gaseous VOBr, name: bromooxovanadium / ωB97M-V//ωB97X-D3(BJ) / V(4s) character of the attached electron's orbital at the anion's equilibrium geometry: 51 % / V(3d) character of the attached electron's orbital at the anion's equilibrium geometry: 30 % / O(2p) character of the attached electron's orbital at the anion's equilibrium geometry: 9 % / excess-electron MO fraction outside the free atoms' occupied AO shells (optimized anion): 9 % / excess-electron orbital RMS radius (optimised anion): 1.8 Å